| Compound | Space group | Method | Calculated VBM–CBM gap [eV] | expt. |
|---|---|---|---|---|
| Na2S4SnZn | I-4, No. 82 | HSE06 | 3.10 | band gap 3.1 eV (tetragonal) |
| Pd3YZn2 | P63/mmc, No. 194 | r²SCAN | 0.00 | - |
| Ba2O6SrW | C2/m, No. 12 | HSE06 | 4.35 | - |
| SiC6P2H18Cl4 | P21/c, No. 14 | HSE06 | 5.55 | - |